First-principles data

Mo_Cu substitutional defect at the θ-CuAl₂ (211) twin interface, 1.36 solute atoms per nm² | r²SCAN (remark: not checked against measurements; may include another fault beside the boundary) | segregation energy from the same sort of site in bulk CuAl₂ (negative if bound) at the most stable site: -0.79 eV
non-crystalline Al₂O₃ layer over a non-crystalline InGaZnO₄ underlayer, Ga atom (bonded to 1 H at 1.70 Å and 4 O at 1.88 to 1.95 Å; bonded to the added H; 0.8 Å into the amorphous InGaZnO4 from the interface) at an O vacancy with added 2 H (charge +2; 1.7 Å into the amorphous InGaZnO4 from the interface) in a stack | PBEsol ΔSCF on HSE06 geometries (remark: atoms' shifts narrowly missed their lab check; one small model of the interface) | ΔEB(Ga 2p) referenced to the average line position inside the a-InGaZnO₄ layer without the defect: 0.43 eV | initial-state contribution to the Ga 2p core-level shift relative to the mean line position inside defect-free amorphous InGaZnO₄: 0.50 eV | ΔBE(Ga 2p), final-state component, w.r.t. avg. BE inside defect-free a-InGaZnO₄: -0.07 eV
Al(CH3)2Cl adsorbed on Al/Sc-terminated Al3Sc(111) precovered with 5.2 I per nm², 1.16 nm² cell | r2SCAN+rVV10//rev-vdW-DF2 (remark: the same calculation in rev-vdW-DF2 missed its lab check on clean surfaces; the layer rearranges into a higher form than its reference, and a lower one may exist; an adsorbed state may be short-lived) | adsorption energy penalty vs. the clean surface (positive = weaker binding): 0.53 eV
Cl transfer to the surface (MoOCl₄* → MoOCl₃* + Cl*) on the Si-terminated Mo₃Si(110) slab with a preadsorbed H layer of 14.8 atoms nm⁻², 1.35 nm² cell | harmonic transition-state theory on rev-vdW-DF2 (remark: this method missed its lab check on clean surfaces' barriers; the saddle has no imaginary mode on a rigid slab; the layer rearranges into a higher form than its reference, and a lower one may exist; any barrier to entering the layer is left out; may be too fast, as any rise to the separated fragments isn't counted) | base-10 logarithm of the reaction probability per incident gas molecule at 300 °C, if not blocked by the layer: 0.0
OH adsorbed on GaN(0001) with 3/4 ML F (three F per four top Ga atoms), coverage 0.95 per nm², intact | HSE06-D3//r2SCAN+rVV10 (remark: not checked against measurements; the program warned about an electronic state; a self-trapped state could be lower; the gap nearly closes, so it's sensitive to the cell and method; the slab has an unscreened polarization field; a bond of the surface opens) | adsorption energy E_ads (negative = exothermic): -1.18 eV
the third intermediate in the aqueous oxidation of the Ge-Si bond of GeH(OH)2-SiH3 (a cluster model of SiGe) by H2O2 with F⁻, 3 further explicit waters, etchant at 1 mol/L, its parts already together, multistep oxidation; at this point: with the bond broken and nothing in its place | B3LYP-D4/C-PCM | d(Ge–Si) for the bond to the leaving group: 5.180 Å
single Pt adatom on Si(100)-(2×1):H (1 H per Si dimer atom) | r2SCAN+rVV10 (remark: the adatom is metastable, as it's lower once it enters or rearranges the surface) | shortest interatomic distance to Si at the equilibrium adsorption site (lowest in energy): 2.24 Å | zad − z_top(clean) at the lowest-energy site: 0.12 Å | Bader partial charge at the energetically preferred site: -1.26 e | absolute value of the Hirshfeld-projected spin moment on the adatom, most stable site: 0.00 μB
Ge at an interstitial site near the interface between HfO₂/SiO₂ and strained Si₀.₇₅Ge₀.₂₅(001) (in-plane lattice parameter of Si), 0.3 Å into the Si0.75Ge0.25 from interface 4, the lower (001) face of Si0.75Ge0.25 against SiO2, bonded to 3 Ge + 2 Si at charge +2, bonded to 1 Ge + 1 H + 1 Si at charge -1 | HSE (remark: one site in one model; one charge is only metastable; this method missed its lab check; includes rebonding) | vertical charge transition level above the Si₀.₇₅Ge₀.₂₅ VBM (charge +2 → +1): 0.14 eV | ionic relaxation energy in charge state +1 after a vertical transition from charge state +2: 0.17 eV | mass-weighted distortion ΔQ (+2/+1): 6.6 amu^½ Å
amorphous Si₃N₄ slab bearing 4.3 NH₂ and 4.3 NH per square nanometer of surface, etch step (*N)2(*NH)Si(OH) + H2O(g) → (*N)2Si(OH)2···*NH2 (H2O adding across the Si-N back bond (to *NH), with a neighbouring group of the surface as the proton's relay), at the Si that starts bonded to O at 1.64, N at 1.71, N at 1.79 and N at 1.86 Å, 1.16 nm² cell | r2SCAN+rVV10 (remark: one patch of a glass that a learned potential made; one site of one small amorphous model; the surface is metastable, as it has a lower form) | highest occupied level of the slab relative to the vacuum level before reaction: -4.70 eV | slab conduction band minimum (CBM) including surface states, relative to vacuum, before reaction: -0.88 eV
ordered Hf₀.₅Zr₀.₅O₂ (space group Pc, No. 7), nitrogen on the oxygen site (N_O), on the O site with 1 Hf + 2 Zr neighbours at a mean 2.11 Å, net spin 0 μB at charge +3 and 1 μB at charge +2, in a metastable form at charge +2 | r²SCAN (remark: it has rearranged away from the named sites; the carrier changes its orbital on the way; one vibration describes it poorly; the host also self-traps holes; from an extrapolated curve; such barriers missed their lab check, and real ones can be far lower) | Marcus barrier height for hole trapping at the defect with charge +2: 0.31 eV
originally bare (1-102) face of alpha-Al₂O₃ after uptake of 6.6 HBr molecules per square nanometer, removal of one surface atom as AlBr3(g), 1.22 nm² cell | rev-vdW-DF2//r2SCAN+rVV10 (remark: not checked against measurements; a rebuilt layer, which a real surface needn't reach; an upper bound) | energy of removal at the most favourable site found, using surface ligands where any are needed: 2.90 eV
the reaction BHN(C(CH3)(NCH3))(CH3)* → Me-amd* + BH* on Ru(10-11), Me-amd: N,N'-dimethylacetamidinate | RPBE//rev-vdW-DF2 | energy barrier for the surface reaction from the adsorbed initial state: 0.74 eV